Computed values

| Formula | Space group | System | Method | Remark | Result |
|---|---|---|---|---|---|
| HfZrO4 | Pc | oxygen divacancy (Vac_O–Vac_O), polar orthorhombic phase, Hf and Zr in alternate (001) planes, charge +1, spin 1/2, on the O site with 1 Hf and 2 Zr at a mean 2.11 Å and the O site with 2 Hf and 2 Zr at a mean 2.19 Å, about C1 symmetry, nucleus: O with 2 Zr at 2.06 to 2.13 Å and 1 Hf at 2.15 Å, 2.13 Å from the atom with the most spin | r²SCAN on HSE06 geometries | in a test radical the isotropic part was over 25% off the all-electron value | ¹⁷O A_iso -9.15 MHz; anisotropic ¹⁷O hyperfine coupling constant b (A∥ = a + 2b) -3.14 MHz |
| pair of bare Mo(110) and, as its reference, amorphous SiO2 with 4.1 OH/nm² | - | initial uptake of bis(diethylamino)silane with no inhibitor, under 10 Pa of precursor | transition-state theory on rev-vdW-DF2//r²SCAN+rVV10 (no better than guessing on published processes) | this method missed its lab check on sticking probabilities; first steps on ideal surfaces, not a film's selectivity; one patch of a glass that a learned potential made; the reference surface relaxed to a lower form; the slab has a lower form; this approach missed its lab check on selectivity; uptake on Mo(110) may be too high | log10 of the Mo(110)/SiO2 uptake rate ratio at 150 °C 0.4; log10 of the Mo(110)/SiO2 uptake rate ratio at 250 °C 1.7; log10 of the Mo(110)/SiO2 uptake rate ratio at 350 °C 2.7 |